Computed values

1. cubic Ta-Mo compound TaMo7 (Im-3m): MACE-MPA-0 (machine-learned potential) (remark: without LO-TO splitting) highest Γ-point phonon frequency 237 cm^-1
2. orthorhombic CdHg3TeSSe2 (Amm2): DFT-LDA volume 28.5 Å3/atom
3. monoclinic tin titanium sulfide (Sn2TiS6) (C2/m): PET-OMat-S (machine-learned potential) (remark: doubtful: it includes the strain energy of another functional's geometry) E_form -0.63 eV/atom
4. monoclinic barium aluminum oxide (Ba2Al2O5) (C2/m): HSE06 hybrid DFT theoretical lowest direct band-gap energy E_dir 5.609 eV
5. Ag2ZnSiS4 (I-42m): r2SCAN meta-GGA calculated density 4.373 g/cc, mean distance to the closest neighbouring atom 2.271 angstrom, a-axis lattice constant 5.254 angstrom, c 12.03 angstrom, avg. NN distance at the Zn site (4 neighbors) 2.361 angstrom [experimental value: Ag2ZnSiS4 (monoclinic, Pc): density 4.366 g/cm³ (calculated from X-ray cell)]
6. hexagonal Al4SiC4, +2% uniaxial strain parallel to [1-100]: AM05 ΔE vs. the undeformed cell 4.316 meV/atom, uniaxial normal stress (compression negative) 6.151 GPa
7. rhombohedral Zn2STe (R3m), shear strain of +3.6% between the [0001] and [1-100] directions: HSE06 hybrid DFT theoretical energy gap 1.23 eV [experimental value: unstrained ZnS0.5Te0.5 (alloy): band gap 2.36 eV]
8. cubic Mn-Fe-Pt-Ga compound MnFePtGa (F-43m): r2SCAN meta-GGA (remark: doubtful) elastic modulus C11 10.96 GPa, elastic modulus C12 190.9 GPa, elastic modulus C44 38.37 GPa